Calculations on TaNb3AsBi3 [Pmm2] with PET-OMat-S (machine-learned potential) yield a shear modulus (Hill average) of 50.53 GPa, a Young's modulus (Hill average) of 132.7 GPa, a Poisson's ratio (Hill average) of 0.313, a longitudinal speed of sound in a polycrystal of 4.124 km/s, a transverse speed of sound in a polycrystal of 2.151 km/s and an elastic Debye temperature of 255.4 K.
With hybrid DFT (HSE06), we obtain for La$_2$NiGaC [P4/mmm] a shear modulus (Hill average) of 37.40 GPa, a Young's modulus (Hill average) of 97.87 GPa, an elastic constant C11 of 137.8 GPa, an elastic constant C12 of 48.98 GPa, an elastic constant C13 of 44.81 GPa and an elastic constant C33 of 229.6 GPa.
Calculations on CsK$_3$H$_4$ [I4/mmm] with PET-OMat-S+D3(BJ) (machine-learned potential) yield a shear modulus (Hill average) of 9.81 GPa, a Young's modulus (Hill average) of 23.76 GPa, an elastic constant C11 of 30.75 GPa, an elastic constant C12 of 4.22 GPa, an elastic constant C13 of 5.16 GPa and an elastic constant C33 of 32.87 GPa.
With DFT (PBEsol), we obtain for SrSnS$_2$ [Pm] a shear modulus (Hill average) of 20.25 GPa, a Young's modulus (Hill average) of 52.77 GPa, a Poisson's ratio (Hill average) of 0.303, a longitudinal speed of sound in a polycrystal of 4.040 km/s and a transverse speed of sound in a polycrystal of 2.147 km/s.
With vdW-DF3-opt1, we obtain for BaCaPdO$_4$ [P2/m] a shear modulus (Hill average) of 44.03 GPa, a Young's modulus (Hill average) of 114.4 GPa, a highest zone-centre vibration of the computed cell of 490.3 cm⁻¹, an energy of mixing from Ba2PdO4 and Ca2PdO4 in the Cmmm structure of -5.415 meV/atom, a Poisson's ratio (Hill average) of 0.299 and a longitudinal speed of sound in a polycrystal of 5.551 km/s.
With DFT (PBEsol), we obtain for Zn$_6$S$_3$SeTe$_2$ [P3m1] a shear modulus (Hill average) of 28.63 GPa, a Young's modulus (Hill average) of 74.65 GPa, an elastic constant C11 of 103.7 GPa, an elastic constant C12 of 45.92 GPa and an elastic constant C13 of 37.47 GPa.
Calculations on CsSiH$_2$ [C2] with PET-OMAD-S (machine-learned potential) yield a shear modulus (Hill average) of 3.60 GPa, a Young's modulus (Hill average) of 9.48 GPa, a highest zone-centre vibration of the computed cell of 1859 cm⁻¹, a Poisson's ratio (Hill average) of 0.315, a longitudinal speed of sound in a polycrystal of 2.266 km/s and a transverse speed of sound in a polycrystal of 1.177 km/s.
Calculations on Ag$_2$AlBTe$_3$Se [P1] with PET-OMAD-S (machine-learned potential) yield a shear modulus (Hill average) of 19.10 GPa, a Young's modulus (Hill average) of 51.48 GPa, a highest zone-centre vibration of the computed cell of 521.2 cm⁻¹, an energy of mixing from Ag2AlBSe4 and Ag2AlBTe4 in the I-4 structure of 7.486 meV/atom, a Poisson's ratio (Hill average) of 0.348 and a longitudinal speed of sound in a polycrystal of 3.736 km/s.